Computed values

At the r2SCAN+D3(BJ) level, TiAsPO6F2 [P3m1] (remark: doubtful: the cell and its end members may not have kept one structure) shows an energy relative to the composition-weighted average of TiP2O6F2 and TiAs2O6F2 in their P-3m1 forms of 7.544 meV per atom.